Simulation summary

crystal; space group; theory; remark; result
ordered Si₁.₅Ge₁.₅N₄; Cc; DFT-LDA; doubtful; reciprocal of the direction-averaged inverse hole effective mass 1.516 m0
lead mercury zinc sulfide Pb₃Hg₂ZnS₆; P3m1; DFT (PBEsol); -; reciprocal of the direction-averaged inverse hole effective mass 0.284 m0
Pb₄AsI₅; C2/m; rev-vdW-DF2; -; reciprocal of the direction-averaged inverse hole effective mass 0.208 m0
lithium gold bromide Li₂AuBr; Fm-3m; vdW-DF3-opt2; -; "reciprocal of the direction-averaged inverse hole effective mass 0.137 m0; single-crystal elastic constant C11 84.03 GPa; single-crystal elastic constant C12 3.88 GPa; single-crystal elastic constant C44 -3.10 GPa"
Na₂LaBiTe₃S; Pm; r2SCAN meta-GGA; -; "reciprocal of the direction-averaged inverse hole effective mass 0.581 m0; max. Γ phonon freq. (computed cell) 215.0 1/cm; E_mix (ref. Na₂LaBiTe₄ and Na₂LaBiS₄, both P2/m) 5.181 meV per atom"
K₂OsO₂BrCl₃; Fmm2; DFT (PBEsol); doubtful; reciprocal of the direction-averaged inverse hole effective mass 1.944 m0
cesium cadmium zirconium oxide Cs₂CdZrO₄; I-4; AK13; doubtful; reciprocal of the direction-averaged inverse hole effective mass 2.838 m0
potassium calcium hafnium sulfide K₂CaHfS₄; P2/m; r2SCAN meta-GGA; -; reciprocal of the direction-averaged inverse hole effective mass 0.605 m0
Ag₃SO₄F; P-43m; DFT-LDA; -; reciprocal of the direction-averaged inverse hole effective mass 1.247 m0
Li₅PO; P4/mmm; DFT (PBEsol); -; reciprocal of the direction-averaged inverse hole effective mass 0.377 m0
Ag₂GaBSeS₃; P1; r2SCAN meta-GGA; doubtful; reciprocal of the direction-averaged inverse hole effective mass 0.786 m0
gold nitride Au₃N; Pm-3m; DFT (PBEsol); doubtful: the gap is so narrow that the bands may be inverted; reciprocal of the direction-averaged inverse hole effective mass 0.131 m0